Computed values

## hydroxylated α-Al₂O₃(0001) surface with 15.3 bridging OH groups per nm², surface O atom (bonded to 2 Al, and to Ta of the adsorbate; level with the adsorbate-free surface's top heavy atom) beside the adsorbed product of the step O-H* + TaCl5 → O-TaCl4* + HCl, coverage 0.73 per nm²
r2SCAN ΔSCF on r2SCAN+rVV10 geometries results
remark: its lab check passed, but had no case like this; the product may have lower forms
core-level O 1s binding energy (from the vacuum level of the adsorbate-free surface, calibrated to one measured line): 534.71 eV
core-level O 1s binding-energy shift (relative to the substrate's own line): 0.47 eV
initial-state part of the O 1s shift (relative to the substrate's own line): 0.99 eV
final-state (screening) part of the O 1s shift (relative to the substrate's own line): -0.52 eV